DFT results

We ran r²SCAN on MgHf₃N [Cmcm] and found that its density is 10.73 g/cm³, its energy above competing phases is 99 meV/atom, its cohesive energy is 5.86 eV/atom and its states at Fermi level is 0.52 per eV per atom.
We ran r²SCAN on Mo₃NiSi₄ [R3] and found that its density is 6.99 g/cm³, its cohesive energy is 5.35 eV/atom and its states at Fermi level is 0.467 per eV per atom.
When Mg₃MoO₆ [R3̄] is calculated with r²SCAN, the density is 4.07 g/cm³, the energy above competing phases is 61 meV/atom and the cohesive energy is 5.40 eV/atom.
We ran r2SCAN+rVV10 on GeNb₂Mo₂S₈ [Imm2] and found that its density is 4.87 g/cm³, its energy above competing phases is 86 meV/atom and its cohesive energy is 5.13 eV/atom.
When PbCu7W8O32 [P1] is calculated with r2SCAN+U, the density is 7.83 g/cm³ and the energy above competing phases is 29 meV/atom.
When TmV₁₇B₃₆ [Cmmm] is calculated with r²SCAN, the density is 5.51 g/cm³, the energy above competing phases is 25 meV/atom and the states at Fermi level is 0.39 per eV per atom.
We ran r²SCAN on Sr₃Ir₂O₇ [P2/c] and found that its density is 7.94 g/cm³, its energy above competing phases is 31 meV/atom and its cohesive energy is 5.32 eV/atom.
We ran r²SCAN on ScHfGe₄ [C2/m] and found that its density is 7.90 g/cm³, its energy above competing phases is -8 meV/atom, its cohesive energy is 4.87 eV/atom and its states at Fermi level is 0.26 per eV per atom.